Within r²SCAN, Ti2Al (P63/mmc) is found to have a mass that the first step takes up as H2 of 0.41 %.